Computed values

formula & symmetry & case & theory & remark & dilatation ΔV/V [%] \\
\hline
Ga2AlB2N5 & R3m & at 3 GPa & DFT-r2SCAN & - & -1.234 \\
ordered In0.125Ga0.875Se0.875S0.125 & P3m1, no. 156 & at 6 GPa & r²SCAN+D3(BJ) & - & -11.76 \\
Sr4Sc2C & I41/amd, no. 141 & at 4.5 GPa & DFT-r2SCAN & - & -15.40 \\
RuCoSi4 & R-3m, no. 166 & at 15 GPa & DFT-r2SCAN & - & -6.490 \\
C4F6 & R-3m, no. 166 & at 1.5 GPa & HSE06+D3 & - & -11.26 \\
ScAgCr2O8 & I-4m2 & at 4 GPa & DFT-HSE06 & - & -3.547 \\
Pt2In & P63/mmc, no. 194 & at 10 GPa & DFT-r2SCAN & - & -4.584 \\
C2F6Se & P21/m, no. 11 & at 4.5 GPa & HSE06+D3 & doubtful: two programs disagree under rev-vdW-DF2 & -20.30 \\
Ba4O3 & R-3m, no. 166 & at 2 GPa & DFT-r2SCAN & - & -4.159 \\
Ta5CN4 & R-3m & at 6 GPa & DFT-r2SCAN & - & -1.716 \\
TiPt2S6 & R-3, no. 148 & at 3 GPa & HSE06+D3 & - & -8.654 \\
Ta3WB3 & R3m, no. 160 & at 3 GPa & DFT-r2SCAN & - & -1.183 \\